Crystal, Space group, Case, Theory, Result, experimental value
Mg8Pt2Sn, C2/m, -, DFT (r2SCAN), density 5.30 g/cm³; energy above competing phases 40 meV/atom; cohesive energy 3.05 eV/atom; states at Fermi level 0.32 per eV per atom, -
monoclinic CaLaCoNbO6, P2_1, -, DFT (r2SCAN), density 5.74 g/cm³; energy above competing phases 8 meV/atom; cohesive energy 6.37 eV/atom, -
Ti3GeC2 MAX phase, -, non-spin-polarized, DFT (r2SCAN), density 5.42 g/cm³; cohesive energy 6.48 eV/atom; states at Fermi level 0.325 per eV per atom, Ti3GeC2 (P63/mmc): density 5.55 g/cm³ (theoretical density from lattice parameters)
SiTe, Cmcm, -, r2SCAN+rVV10, density 4.17 g/cm³; energy above competing phases 118 meV/atom; cohesive energy 3.62 eV/atom; states at Fermi level 0.11 per eV per atom, -
rhombohedral Sr6P3N, R-3, -, DFT (r2SCAN), density 3.31 g/cm³; energy above competing phases 39 meV/atom; cohesive energy 3.68 eV/atom, -
FeCoGe2, P21, -, DFT (r2SCAN), density 8.67 g/cm³; energy above competing phases 151 meV/atom; cohesive energy 4.25 eV/atom; states at Fermi level 0.43 per eV per atom, -
beta-selenious anhydride, -, -, r2SCAN+rVV10, density 4.41 g/cm³; energy above competing phases -194 meV/atom; cohesive energy 3.55 eV/atom, "SeO2 (selenolite, tetragonal, P42/mbc): density 4.161 g/cm³ (299 K, X-ray diffraction)"
B1 titanium(IV) carbide, -, -, DFT-PBEsol, density 5.03 g/cm³; energy above competing phases -43 meV/atom; states at Fermi level 0.14 per eV per atom, density 4.9 g/cm³ (whisker)
rhombohedral BiInTe2, R-3m, -, HSEsol, density 7.45 g/cm³; energy above competing phases 54 meV/atom, -
SrB2O4, Pbcn, -, DFT (r2SCAN), density 3.34 g/cm³; energy above competing phases 7 meV/atom; cohesive energy 6.56 eV/atom, -
tetragonal Pr3Re2N6, I4/mmm, -, DFT (r2SCAN), density 9.56 g/cm³; energy above competing phases 9 meV/atom; states at Fermi level 0.34 per eV per atom, -
orthorhombic Mn3Co, Cmcm, -, DFT (r2SCAN), density 7.21 g/cm³; energy above competing phases 64 meV/atom; cohesive energy 3.71 eV/atom; states at Fermi level 0.46 per eV per atom, -
monoclinic Li2RhO3 (lithium rhodate(IV)), C2/m, -, DFT (r2SCAN), density 5.16 g/cm³; energy above competing phases -10 meV/atom; cohesive energy 4.43 eV/atom; states at Fermi level 0.35 per eV per atom, -
cubic Er6Cu16Al7, Fm-3m, -, DFT (r2SCAN), density 8.15 g/cm³; energy above competing phases -11 meV/atom; states at Fermi level 0.45 per eV per atom, -
Na5SiP3, P21/c, -, DFT (r2SCAN), density 2.09 g/cm³; energy above competing phases -48 meV/atom; cohesive energy 2.79 eV/atom, -
tetragonal Cs2V3O8, P4bm, -, DFT (r2SCAN), density 3.76 g/cm³; energy above competing phases -8 meV/atom; cohesive energy 5.53 eV/atom, -
orthorhombic SiSeS, Ima2, -, r2SCAN+rVV10, density 2.91 g/cm³; energy above competing phases 18 meV/atom; cohesive energy 4.13 eV/atom, "SiSeS (phase not stated): density 2.63 g/cm³ (orthorhombic, shock-synthesised)"
monoclinic Ga2Ge2O7, P2_1/c, -, DFT (r2SCAN), density 4.987 g/cm³; energy above competing phases 63 meV/atom; cohesive energy 4.87 eV/atom, -
chalcopyrite ZnSnP2, I-42d, -, r2SCAN+rVV10, density 4.57 g/cm³; energy above competing phases -32 meV/atom; cohesive energy 3.33 eV/atom, "density 4.52 g/cm³ (chalcopyrite, 298 K, X-ray)"
monoclinic InV4Te8, C2/m, -, r2SCAN+rVV10, density 6.34 g/cm³; energy above competing phases 51 meV/atom; cohesive energy 3.76 eV/atom; states at Fermi level 0.26 per eV per atom, -
tetragonal Ca7Sb3N2, I4/mmm, -, r2SCAN+rVV10, density 3.81 g/cm³; energy above competing phases 29 meV/atom; cohesive energy 4.05 eV/atom; states at Fermi level 0.27 per eV per atom, -
C14 TiZn2, P63/mmc, -, DFT-PBEsol, density 6.85 g/cm³; energy above competing phases -9 meV/atom; states at Fermi level 0.59 per eV per atom, -
orthorhombic KSc2F7, Cmmm, -, r2SCAN+rVV10, density 3.15 g/cm³; energy above competing phases -10 meV/atom; cohesive energy 5.66 eV/atom, -
tetragonal BaMgSbF, P4/nmm, -, DFT (r2SCAN), density 4.81 g/cm³; energy above competing phases -29 meV/atom; cohesive energy 4.00 eV/atom, -